Computed values

According to HSE06, an O_As-V_Ga pair in GaAs (charge -1, spin 1/2, about Cs symmetry, nucleus: As with 4 Ga at 2.45 to 2.47 Å, 4.16 Å from the atom with the most spin, mean of 2 alike, the lower in isotropic coupling's size of 2 such) (remark: the isotropic part lacks core polarization; in a test radical the isotropic part was over 25% off the all-electron value) has a ⁷⁵As A-tensor principal value closest to zero of -1.78 MHz, a ⁷⁵As A-tensor principal value (second largest in magnitude) of -2.04 MHz and a largest-magnitude principal value of the ⁷⁵As hyperfine tensor of 23.5 MHz.